Calculated properties

phosphosilicate glass (PSG) with P:Si = 1:8 (Si₃₂P₄O₇₄ model), reaction P-O + NH3 → P-NH2 + H-O of one molecule with one P-O bond, at the TS of one bond taken as typical, 1.55 Å long, attacked P 4-fold coordinated by O, leaving O attached to 1 P and 1 Si at 147° from the bond | r2SCAN+rVV10 (remark: the glass is a bond-switching model) | Bader charge of the attacked P: 3.65 e | Bader charge of the leaving O: -1.50 e | Bader charge of the molecule's N: -1.55 e | Bader charge of the transferred H: 0.57 e
borophosphosilicate glass with three B and two P to 14 Si (modelled as Si28B6P4O75), reaction P-O + H2O → P-OH + H-O of one molecule with one P-O bond, at one 1.57 Å bond picked for a low transition state, with the attacked P bonded to 4 O, and the leaving O to 1 P and 1 Si at an angle of 128° to the bond, with the molecule beside it, before it reacts | r2SCAN+rVV10 (remark: the glass is a bond-switching model) | Bader charge of the attacked P: 3.76 e | Bader charge of the leaving O: -1.60 e | Bader charge of the molecule's O: -1.26 e | Bader charge of the transferred H: 0.63 e